First-principles data

SevenNet-l3i5 (machine-learned potential) run on HfMnRhFe [P4/nmm] finished: ΔE relative to the F-43m configuration = 16.99 meV atom⁻¹
HSE run on tetragonal MnRhCoAl [P-42m] (remark: doubtful: it includes the strain energy of another functional's geometry) finished: ΔE relative to the F-43m configuration = 16.79 meV atom⁻¹
rSCAN run on cubic NbIrCuAl [P-43m] (remark: doubtful: it includes the strain energy of another functional's geometry) finished: ΔE relative to the F-43m configuration = 108.1 meV atom⁻¹
HSE run on TiMnIrRu [P-43m] (remark: doubtful: it includes the strain energy of another functional's geometry) finished: ΔE relative to the F-43m configuration = -18.78 meV atom⁻¹
OFR2 run on SnSiO4 [Pmma] finished: ΔE relative to the F-43m configuration = 28.33 meV atom⁻¹
RPA@r2SCAN run on tetragonal TaCoGe [P42/mmc] finished: ΔE relative to the F-43m configuration = 374.2 meV atom⁻¹
r²SCAN run on tetragonal CaTiIrAl [P4/nmm] finished: ΔE relative to the F-43m configuration = 98.71 meV atom⁻¹
PET-OMat-S (machine-learned potential) run on tetragonal CaLaAuGa [P42/mmc] finished: ΔE relative to the F-43m configuration = 34.91 meV atom⁻¹
MACE-MPA-0 (machine-learned potential) run on tetragonal HfPdAgAl [P42/mmc] finished: ΔE relative to the F-43m configuration = 11.37 meV atom⁻¹
HSE run on tetragonal LiNbIrAl [P42/mmc] (remark: doubtful: it includes the strain energy of another functional's geometry) finished: ΔE relative to the F-43m configuration = 169.9 meV atom⁻¹
SevenNet-l3i5 (machine-learned potential) run on tetragonal ThRhAs [P4/nmm] finished: ΔE relative to the F-43m configuration = 679.0 meV atom⁻¹
DFT-LDA run on tetragonal TaCoSi [P42/mmc] (remark: doubtful: it includes the strain energy of another functional's geometry) finished: ΔE relative to the F-43m configuration = 418.8 meV atom⁻¹
SevenNet-0 (machine-learned potential) run on NaBaCdSb [P42/mmc] finished: ΔE relative to the F-43m configuration = 22.01 meV atom⁻¹
HSE run on tetragonal TaNbWMo [P4222] (remark: doubtful: it includes the strain energy of another functional's geometry) finished: ΔE relative to the F-43m configuration = -2.944 meV atom⁻¹
r²SCAN run on tetragonal NaPrRuH6 [P4/nmm] (remark: doubtful: it includes the strain energy of another functional's geometry) finished: ΔE relative to the F-43m configuration = 14.53 meV atom⁻¹
PET-MAD-S 1.6 (machine-learned potential) run on tetragonal MgScCuZn [P42/mmc] finished: ΔE relative to the F-43m configuration = 63.48 meV atom⁻¹